HSE06 on r²SCAN geometries predicts that a Ga atom (neighbours O at 1.81, 1.88, 1.92, 2.04 and 2.08 Å; nearest metal Ga at 2.88 Å; 4.88 Å from the defect) at an O vacancy (charge +1; the missing O was bonded to 2 Ga and 1 Zn; nearest metals Ga at 1.6 Å, Ga at 2.0 Å, Zn at 2.4 Å, Zn at 3.1 Å and Zn at 3.2 Å) in a-GaZnO (Ga:Zn = 1:1) (remark: not checked against measurements; a learned potential made the glass; this method's Ga and In couplings were 30 to 70% too small in two measured radicals; the isotropic part lacks core polarization; this form is never the stable one in HSE06) has a ⁶⁹Ga Fermi-contact hyperfine constant of 35.2 MHz, a gallium-69 principal hyperfine value of least magnitude of 32.0 MHz, a principal ⁶⁹Ga hyperfine coupling constant of intermediate magnitude of 32.5 MHz and a largest-magnitude principal value of the ⁶⁹Ga hyperfine tensor of 41.0 MHz.

LAK on r²SCAN geometries gives a Ga atom (neighbours O at 1.84, 1.89, 1.94, 2.04 and 2.04 Å; nearest metal Zn at 2.83 Å; 4.02 Å from the defect) at an O vacancy with one H 2.0 Å away (charge 0; as H on metal; the missing O was bonded to 2 Ga and 1 Zn; the metals nearest to the vacant site are Ga at 1.6 Å, Zn at 2.1 Å, Ga at 2.3 Å, Ga at 3.1 Å and Zn at 3.1 Å) in amorphous In-Ga-Zn oxide (In:Ga:Zn = 1:2:1) (remark: not checked against measurements; a learned potential made the glass; the isotropic part lacks core polarization; this form is never the stable one in HSE06) a ⁶⁹Ga Fermi-contact hyperfine constant of 23.5 MHz, a gallium-69 principal hyperfine value of least magnitude of 21.0 MHz, a principal ⁶⁹Ga hyperfine coupling constant of intermediate magnitude of 21.6 MHz and a largest-magnitude principal value of the ⁶⁹Ga hyperfine tensor of 27.8 MHz.

HSE06 on r²SCAN geometries predicts that a Ga atom (neighbours O at 1.80 and 1.83 Å; H at 1.90 Å; nearest metal Zn at 2.83 Å; 1.9 Å from the defect) with the most spin in its sphere at an O vacancy holding one H (charge 0; as H on metal; the missing O was bonded to 2 Ga and 1 Zn; nearest metals Ga at 2.1 Å, Ga at 2.5 Å, Zn at 2.7 Å, Ga at 3.4 Å and In at 3.4 Å) in low-density a-InGaZnO4 (ρ = 5.24 g/cm³) (remark: not checked against measurements; a learned potential made the glass; this method's Ga and In couplings were 30 to 70% too small in two measured radicals; the isotropic part lacks core polarization; this form is never the stable one in HSE06) has a ⁶⁹Ga Fermi-contact hyperfine constant of 3485 MHz, a gallium-69 principal hyperfine value of least magnitude of 3406 MHz, a principal ⁶⁹Ga hyperfine coupling constant of intermediate magnitude of 3408 MHz and a largest-magnitude principal value of the ⁶⁹Ga hyperfine tensor of 3643 MHz.

HSE06 on r²SCAN geometries predicts that a Ga atom (neighbours O at 1.82, 1.87, 1.97 and 1.98 Å; nearest metal Ga at 2.67 Å; 3.84 Å from the defect) at an O vacancy (charge +1; the missing O was bonded to 3 Ga; nearest metals Ga at 1.9 Å, Ga at 2.2 Å, Ga at 3.1 Å, Ga at 3.1 Å and Ga at 3.2 Å) in amorphous Ga2O3 (remark: not checked against measurements; a learned potential made the glass; this method's Ga and In couplings were 30 to 70% too small in two measured radicals; the isotropic part lacks core polarization; this form is never the stable one in HSE06) has a ⁶⁹Ga Fermi-contact hyperfine constant of 758 MHz, a gallium-69 principal hyperfine value of least magnitude of 724 MHz, a principal ⁶⁹Ga hyperfine coupling constant of intermediate magnitude of 725 MHz and a largest-magnitude principal value of the ⁶⁹Ga hyperfine tensor of 826 MHz.

r2SCAN meta-GGA gives a Ga atom (neighbours O at 1.78, 1.83 and 1.90 Å; nearest metal Ga at 3.19 Å; 1.88 Å from the defect) at an O vacancy (charge +1; the missing O was bonded to 3 Ga; nearest metals Ga at 1.9 Å, Ga at 2.0 Å, Ga at 2.4 Å, Ga at 2.9 Å and In at 3.7 Å) in a-InGaO (In:Ga = 1:5) (remark: not checked against measurements; a learned potential made the glass; this method's Ga and In couplings were 30 to 70% too small in two measured radicals; the isotropic part lacks core polarization; this form is never the stable one in HSE06) a ⁶⁹Ga Fermi-contact hyperfine constant of 637 MHz, a gallium-69 principal hyperfine value of least magnitude of 597 MHz, a principal ⁶⁹Ga hyperfine coupling constant of intermediate magnitude of 600 MHz and a largest-magnitude principal value of the ⁶⁹Ga hyperfine tensor of 714 MHz.